formula, space group, case, method, result
antiperovskite Fe3GaN, -, -, GGA-PBE, E_form -0.18 eV per atom
tetragonal Li2NPPb, P4/mmm, -, GGA-PBEsol, average DOS within approximately ±0.2 eV of the Fermi level 0.522 states/eV per atom
Ge5Si11, Pm, -1% biaxial strain in the (001) plane, r²SCAN, effective mass of electrons 0.26 m_e
trigonal Pb2Sc2Se5, P-3m1, -, GW (G₀W₀@PBEsol), calculated E_gap 0.73 eV
Na2Au2PbGe, Cm, "+4.5% biaxial strain in the (001) plane, other dimensions held", GGA-PBE, mean distance to the closest neighbouring atom 2.882 angstrom; shortest Pb–neighbor distance in the first coordination shell 2.913 angstrom; distance from Pb to its farthest first-shell neighbor 3.102 angstrom
trigonal C8GeSi7, P3m1, -, r²SCAN, ρ_calc 3.602 g/cm^3; mean distance to the closest neighbouring atom 1.892 angstrom; a 3.096 angstrom; c lattice constant 20.29 angstrom; ⟨d⟩ from the Ge site to its 4 NNs 1.938 angstrom
Co4GeSi3, R3, +1% biaxial strain in the (0001) plane, PET-OMAD-S (machine-learned potential), total energy per atom referenced to zero strain 2.539 meV per atom; mean in-plane stress (negative in compression) 3.705 GPa
monoclinic Mo3S4Te4W, Pm, "biaxially strained by +3% in the (001) plane, cell otherwise fixed", HSE06@PBE, calculated minimum direct band gap 1.544 eV
Ga5AlN6, P3m1, -1.2% biaxial strain in the (10-10) plane, GFN1-xTB (tight binding), total energy per atom referenced to zero strain 2.325 meV per atom; mean in-plane stress (negative in compression) -2.451 GPa
hexagonal CaHfPd10, P6/mmm, -, GGA-PBEsol, average DOS within approximately ±0.4 eV of the Fermi level 0.753 states/eV per atom
trigonal CoCuNi, P3m1, "biaxial ε∥ = -0.75%, (10-10) plane", PET-OMat-S (machine-learned potential), total energy per atom referenced to zero strain 1.205 meV per atom; mean in-plane stress (negative in compression) -2.337 GPa
tetragonal BaHf2O6Sr, P4/mmm, +3.6% shear deformation between [110] and [001], GGA-PBEsol, total energy per atom referenced to zero strain 4.912 meV per atom; τ 3.128 GPa